Calculated properties

r²SCAN predicts that USc2Zr2Pt5 [Cmcm, no. 63] has a largest local moment of 2.04 Bohr magnetons, a net magnetization of 0.00 T, an absolute value of the spin polarization at EF of 0.0 % and a FM stabilisation energy against the most favourable competing order of -52 meV per magnetic atom.
r²SCAN gives double perovskite Ca2FeWO6 (remark: the magnetic order is undecided) a largest local moment of 3.50 Bohr magnetons, a net magnetization of 0.40 T, an absolute value of the spin polarization at EF of 100 % and a FM stabilisation energy against the most favourable competing order of 3 meV per magnetic atom.
r²SCAN+rVV10 gives WMoCl4F2 [Cm] a largest local moment of 1.13 Bohr magnetons and a net magnetization of 0.00 T.
r²SCAN+U predicts that FePtF6 [R-3, no. 148] (remark: the magnetic order is undecided) has a largest local moment of 3.51 Bohr magnetons, a net magnetization of 0.46 T and a FM stabilisation energy against the most favourable competing order of 0.0 meV per magnetic atom.